DFT results

crystal, space group, theory, result, experimental value
RbCuThTe₃, No. 63, r2SCAN+rVV10, theoretical Eg (direct) 1.39 eV, -
LiAuF₄, No. 84, HSE06, theoretical Eg (direct) 4.84 eV, -
Rb2O3(ClO4), Amm2, HSE06, theoretical Eg (direct) 4.28 eV; theoretical density 2.81 g/cc, -
BaMnO₂, No. 122, HSE06, theoretical Eg (direct) 3.52 eV, -
AuInTe₂, No. 111, r2SCAN+rVV10, theoretical Eg (direct) 0.30 eV, -
BaAgP, No. 194, HSE06, theoretical Eg (direct) 1.10 eV, -
hexagonal Y₂O₂S, -, HSE06, theoretical Eg (direct) 4.41 eV, -
Ruddlesden–Popper Li₂La₂Ti₃O₁₀, -, HSE06, theoretical Eg (direct) 3.79 eV, band gap = 3.64 eV (powder)
PdCrCl6, C2, r2SCAN+U+rVV10, theoretical Eg (direct) 0.55 eV, -
CsAgBr2, P4/nmm, HSE06, theoretical Eg (direct) 3.53 eV; theoretical density 4.48 g/cc; energy relative to the most stable decomposition products 4 meV/atom, -
BeSO₄, No. 82, PBE, theoretical Eg (direct) 7.01 eV, -
CrAsO₄, No. 109, HSE06, theoretical Eg (direct) 2.95 eV; theoretical density 5.57 g/cc, -
In₂TiBr₆, No. 225, HSEsol, theoretical Eg (direct) 2.34 eV; theoretical density 4.79 g/cc; energy relative to the most stable decomposition products 55 meV/atom, -
calcite LuBO3, R-3c, r2SCANh, theoretical Eg (direct) 7.13 eV; theoretical density 6.91 g/cc; energy relative to the most stable decomposition products 17 meV/atom, LuBO3 (phase not stated): density = 6.9 g/cm³
BaFeO₂, No. 15, r2SCAN+U, theoretical Eg (direct) 2.44 eV, -
Mg(OH)₂, No. 157, r2SCAN+D3, theoretical Eg (direct) 5.46 eV, -
ZnS₂O₇, No. 2, PBE, theoretical Eg (direct) 4.54 eV, -
MgCo₂V₂O₈, No. 12, r2SCAN+U, theoretical Eg (direct) 2.81 eV, -
Pt₂ZrS₆, No. 162, HSE06+D3, theoretical Eg (direct) 1.93 eV; theoretical density 6.30 g/cc; energy relative to the most stable decomposition products 146 meV/atom, -
LiPF₆, No. 148, HSE06, theoretical Eg (direct) 10.80 eV, -
Ag₃F₈, No. 2, HSE06, theoretical Eg (direct) 2.43 eV; theoretical density 4.39 g/cc, -
NaSrBi, No. 189, PBE, theoretical Eg (direct) 0.18 eV, -
Cs₂NiPdF₆, No. 123, r2SCAN+U, theoretical Eg (direct) 1.97 eV, -
KZnP, No. 187, HSE06, theoretical Eg (direct) 1.75 eV, -